crystal; symmetry; lab value; method; result
tetragonal Bi₂PdBa₇O₂; I4/mmm; -; r²SCAN+rVV10; formation energy from the elements -1.51 eV atom⁻¹
Ba6NiAg3; P21/c; -; r2SCAN meta-GGA; "minimum Ba–Ni interatomic distance 3.03 Å; minimum Ba–Ag interatomic distance 3.28 Å"
cubic PuCdF₆; Fm-3m; -; r2SCAN meta-GGA; "minimum Pu–F interatomic distance 2.15 Å; minimum Cd–F interatomic distance 2.22 Å"
triclinic C₆H₁₀; P-1; -; r²SCAN+rVV10; "single-crystal elastic constant C44 6.3 GPa; single-crystal elastic constant C55 4.6 GPa; single-crystal elastic constant C66 10.5 GPa; single-crystal elastic constant C14 -0.5 GPa; single-crystal elastic constant C15 -0.1 GPa; single-crystal elastic constant C16 0.3 GPa"
RaGa2GeS6; P1; -; r2SCAN meta-GGA; average volume per atom 24.2 Å3/atom
triclinic C₁₃H₁₇N₃OS; P-1; -; r²SCAN+rVV10; "N 2p orbital occupancy per atom 3.3; DOS-weighted average of E − E_VBM over occupied N 2p states -4.37 eV; S 3p orbital occupancy per atom 3.8; DOS-weighted average of E − E_VBM over occupied S 3p states -3.19 eV"
orthorhombic Ba₃SiS₅; Pnma; density 4.04 g/cm³ (X-ray diffraction); r²SCAN+rVV10; "rigidity modulus 24.8 GPa; Young's modulus 63.1 GPa; transverse contraction ratio 0.27; D_calc 4.12 g/cm³; K 45.1 GPa; universal anisotropy 0.12"
AgPdTi2F11; C2/m; -; r2SCAN meta-GGA; "minimum Ti–F interatomic distance 1.80 Å; minimum Pd–F interatomic distance 2.16 Å; minimum Ag–F interatomic distance 2.30 Å"